Calculated properties

| formula | symmetry | theory | bulk elastic modulus [GPa] |
|---|---|---|---|
| SbGaO2Se | P4mm, no. 99 | DFT-PBEsol | 105 |
| HfMnCoRh | F-43m | DFT-PBEsol | 185 |